formula & case & method & remark & result \\
\hline
Al(iPr-amd)(CH3)2 adsorbed on Al/Cu-terminated η2-CuAl(001) (axes b < c < a) & iPr-amd: N,N'-diisopropylacetamidinate & rev-vdW-DF2 & this method missed its lab check on binding energies & harmonic Gibbs free energy of adsorption at 10 Pa and 200 °C 0.50 eV; harmonic Gibbs free energy of adsorption at 10 Pa and 300 °C 0.87 eV; harmonic Gibbs free energy of adsorption at 10 Pa and 400 °C 1.23 eV \\
amorphous InGaZnO4 (cooled at 3 K/ps) & O atom (bonded to 2 In, 1 Ga and 1 Zn; 3.12 Å from the defect) at an O vacancy (charge +2; the missing O was bonded to 2 Ga and 2 Zn; nearest metals Ga at 2.1 Å, Zn at 2.2 Å, Zn at 2.3 Å, Ga at 2.4 Å and In at 3.4 Å) & r2SCAN & not checked against measurements; a learned potential made the glass; without the cell's charged background, about 0.2 eV higher per unit of positive charge; with the core hole its sign may differ & initial-state ΔBE(O 1s) vs. the O mean in the defect-free film 0.63 eV; initial-state oxygen 1s core-electron binding energy minus that of the same atom without the defect 0.32 eV \\